Calculations on Ba2In (I4/mcm) with HSE06 (remark: without LO-TO splitting) yield a highest zone-center phonon frequency of 86 cm⁻¹.
Calculations on barium aluminum selenide (BaAl₂Se₄) (I4/m, No. 87) (using the BaFe₂Se₄ cell parameters) with MACE-MPA-0 (machine-learned potential) (remark: without LO-TO splitting) yield a highest zone-center phonon frequency of 574 cm⁻¹.
Calculations on ordered TaTiGe₀.₅Si₀.₅ (P4mm, No. 99) (using the Zr₂Ti₂GeSi cell parameters) with PBEsol (remark: without LO-TO splitting) yield a highest zone-center phonon frequency of 362 cm⁻¹.
Calculations on delta-AuSn (P63/mmc) (-0.5% uniaxial strain along [11-20]) with SOGGA (remark: doubtful: the k-mesh, or the interpolation on it, may be too coarse; without LO-TO splitting) yield a highest zone-center phonon frequency of 169 cm⁻¹.
With BLYP+D3(BJ), we obtain for cesium sodium mercury phosphide (Cs₂Na₂HgP₂) (R3̄m, No. 166) (remark: without LO-TO splitting) a highest zone-center phonon frequency of 329 cm⁻¹.
With PET-OMat-S (machine-learned potential), we obtain for the Zr-Pd-Zn compound Zr₄PdZn (P4/mmm, No. 123) (remark: without LO-TO splitting) a highest zone-center phonon frequency of 203 cm⁻¹.
With PBEsol, we obtain for ordered In₀.₈Ga₀.₂P₀.₄Sb₀.₆ (R3m, No. 160) (+2% biaxial strain parallel to (0001)) (remark: without LO-TO splitting) a highest zone-center phonon frequency of 326 cm⁻¹.
With SevenNet-0 (machine-learned potential), we obtain for zirconium titanium boride (ZrTi₂B₂) (I4/mmm, No. 139) (remark: without LO-TO splitting) a highest zone-center phonon frequency of 902 cm⁻¹.
With MACE-MPA-0 (machine-learned potential), we obtain for Au3AlGa2O6 (C2/m) (remark: without LO-TO splitting) a highest zone-center phonon frequency of 563 cm⁻¹.
With PET-OMat-S (machine-learned potential), we obtain for CSi₄Sn (Imm2, No. 44) (P = 4 GPa) (remark: without LO-TO splitting) a highest zone-center phonon frequency of 565 cm⁻¹.
Calculations on the Ag-Cu-In compound Ag₂CuIn (P4/mmm, No. 123) with HSE06 (remark: without LO-TO splitting) yield a highest zone-center phonon frequency of 160 cm⁻¹.
With HSE06, we obtain for LuScIn2N4 (I4/mmm) (at 8 GPa) (remark: without LO-TO splitting) a highest zone-center phonon frequency of 547 cm⁻¹.
With SevenNet-l3i5+D3(BJ) (machine-learned potential), we obtain for As₂Bi₄Se₃ (P3̄m1, No. 164) (-3% axial strain in the [11̄00] direction) (remark: without LO-TO splitting) a highest zone-center phonon frequency of 187 cm⁻¹.
Calculations on the Ta-Au compound TaAu₅ (C2/m, No. 12) (P = 12 GPa) with PBEsol (remark: without LO-TO splitting) yield a highest zone-center phonon frequency of 183 cm⁻¹.
Calculations on FeCu2Ga4 (I4/mmm) with HSE06 (remark: without LO-TO splitting) yield a highest zone-center phonon frequency of 295 cm⁻¹.
As measured, unstrained GeO2 (rutile, P42/mnm) has a highest zone-centre phonon of 870 cm⁻¹ (B2g Raman). With PBEsol, we obtain for rutile GeO₂ (-0.75% biaxial strain parallel to (110)) (remark: without LO-TO splitting) a highest zone-center phonon frequency of 833 cm⁻¹.